Simulation summary

Formula	Space group	Method	Shear modulus [GPa]	Young's modulus [GPa]
intermetallic Fe7GaAl4	Cm	r2SCAN	42	113
calcium nickel oxide (Ca2Ni3O8)	C2/m	r2SCAN	61	160
intermetallic Y2Ga3	Cmcm	r2SCAN	57	136
manganese tin oxide (Mn2SnO4)	P4_322	r2SCAN+U	53	141